{"formula": "Mo2C", "sg": "Pbcn, no. 60", "case": "ζ-Fe2N-type structure, axes a < c < b, in shear on (010) along [001], other stresses relaxed", "xc": "DFT-r2SCAN", "strain energy (at 1.4% shear strain) [meV/atom]": 1.1, "strain energy (at 3.5% shear strain) [meV/atom]": 7.1, "strain energy (at 7% shear strain) [meV/atom]": 27.7, "strain energy (at 10.5% shear strain) [meV/atom]": 60.2, "strain energy (at 14% shear strain) [meV/atom]": 101.3, "strain energy (at 17.5% shear strain) [meV/atom]": 148.7}
{"formula": "TiN", "sg": "Fm-3m, no. 225", "case": "ordered alloy with B on 1 of 8 N sites, neutral Ti8N7B cell of symmetry Fm-3m, in tension along [100], other stresses relaxed", "xc": "DFT-r2SCAN", "strain energy (at 1% tensile strain) [meV/atom]": 1.6, "strain energy (at 2.5% tensile strain) [meV/atom]": 9.0, "strain energy (at 5% tensile strain) [meV/atom]": 32.6, "strain energy (at 7.5% tensile strain) [meV/atom]": 66.4, "strain energy (at 10% tensile strain) [meV/atom]": 106.7, "strain energy (at 12.5% tensile strain) [meV/atom]": 150.4}
{"formula": "NbN", "sg": "Fm-3m, no. 225", "case": "in hydrostatic tension", "xc": "DFT-r2SCAN", "remark": "in r2SCAN the structure is unstable, or nearly so, even before it's strained", "strain energy (at 12% mean linear strain) [meV/atom]": 953.9, "strain energy (at 14% mean linear strain) [meV/atom]": 1222.0, "strain energy (at 16% mean linear strain) [meV/atom]": 1503.6, "strain energy (at 18% mean linear strain) [meV/atom]": 1794.7, "strain energy (at 20% mean linear strain) [meV/atom]": 2091.6}
{"formula": "Y2O3", "sg": "Ia-3, no. 206", "case": "bixbyite-type structure, in tension along [100], other stresses relaxed", "xc": "DFT-r2SCAN", "remark": "past the first instability in r2SCAN", "strain energy (at 24.4% tensile strain) [meV/atom]": 449.4, "strain energy (at 25% tensile strain) [meV/atom]": 466.8}
{"formula": "Pt2Si", "sg": "I4/mmm, no. 139", "case": "in tension along [100], other stresses relaxed", "xc": "DFT-r2SCAN", "strain energy (at 9.7% tensile strain) [meV/atom]": 66.1}
{"formula": "ZrN", "sg": "Fm-3m", "case": "in biaxial tension in (100), equal strains in the plane, free along its normal", "xc": "DFT-r2SCAN", "strain energy (at 0.8% biaxial strain) [meV/atom]": 2.8, "strain energy (at 2% biaxial strain) [meV/atom]": 16.9, "strain energy (at 4% biaxial strain) [meV/atom]": 63.1, "strain energy (at 6% biaxial strain) [meV/atom]": 132.5, "strain energy (at 8% biaxial strain) [meV/atom]": 219.3}
{"formula": "RuSi", "sg": "Pm-3m, no. 221", "case": "in tension along [211], other stresses relaxed", "xc": "DFT-r2SCAN", "strain energy (at 1% tensile strain) [meV/atom]": 0.9, "strain energy (at 2.5% tensile strain) [meV/atom]": 5.6, "strain energy (at 5% tensile strain) [meV/atom]": 22.2}
{"formula": "Ge", "sg": "Fd-3m", "case": "ordered alloy with Sn on 1 of 8 Ge sites, neutral Ge7Sn cell of symmetry P-43m, in shear on (111) along [11-2], other stresses relaxed", "xc": "DFT-r2SCAN", "strain energy (at 1.4% shear strain) [meV/atom]": 0.6, "strain energy (at 3.5% shear strain) [meV/atom]": 3.7, "strain energy (at 7% shear strain) [meV/atom]": 14.1, "strain energy (at 10.5% shear strain) [meV/atom]": 30.3, "strain energy (at 14% shear strain) [meV/atom]": 51.2, "strain energy (at 17.5% shear strain) [meV/atom]": 75.9}